Calculated properties

| compound | symmetry | system | method | ionization potential [eV] | lab value |
|---|---|---|---|---|---|
| tetragonal Cd1 K1 Sb1 (100) | P4/nmm | thickness t = 14.4 Å | r²SCAN | 3.33 | - |
| α-quartz SiO2 | P3221 | (0001) surface, 9.1 Å film | GGA-PBE | 8.36 | SiO2 (amorphous): ionisation energy = 9.4 eV |